Crystal & Space group & Functional & Remark & Result & expt. \\
\hline
disodium hydrogen phosphate & No. 14 & r²SCAN shifted to the HSE06 gap & - & refractive index at 589 nm at 27° to the c axis 1.51; index of refraction along b at a wavelength of 589 nm 1.51; index of refraction at 589 nm along a principal axis tilted 53° from a 1.56 & Na2HPO4 (nahpoite, P21/m): refractive index = 1.49 (at 589 nm, least principal value) \\
BaN$_2$Br$_2$ & No. 164 & r²SCAN + SOC & - & r2SCAN+SOC band gap 4.32 eV & - \\
Sc$_4$Ni$_2$CuAg & No. 166 & r²SCAN & - & density of states at the Fermi level 0.72 per eV per atom & - \\
TlSmSiSe$_4$ & No. 11 & HSE & 4f levels left out & computed smallest direct gap 2.57 eV; computed band gap in the presence of spin-orbit coupling 2.44 eV; computed smallest same-k valence-to-conduction gap with SOC 2.45 eV & - \\
Mg$_5$CuIn$_4$ & No. 123 & r²SCAN & - & volume-specific absorption cross-section σ$_{abs}$/V of a small sphere in H₂O (400–700 nm) 7.1 μm²/μm³; volume-specific absorption cross-section σ$_{abs}$/V of a small sphere in H₂O (700–1350 nm) 1.6 μm²/μm³ & - \\
Sc6SnSe5 & C2/m & r²SCAN & - & mean ε2 over 800–2500 nm (interband only, no Drude term) 5.8 & - \\
type-I clathrate Sr$_4$Si$_{23}$ & - & r²SCAN & - & K$_0$ 85 GPa & - \\
NiMnO$_2$F$_2$ & No. 13 & r²SCAN+U & - & absolute value of the nuclear quadrupole coupling constant of manganese 31.8 MHz; highest ν$_{NQR}$(Mn) 9.53 MHz; V$_{zz}$ at the O nucleus -10.4 ×10²¹ V/m²; asymmetry parameter of the electric field gradient at O 0.25; absolute value of the nuclear quadrupole coupling constant of oxygen 6.45 MHz; highest ν$_{NQR}$(O) 1.91 MHz & - \\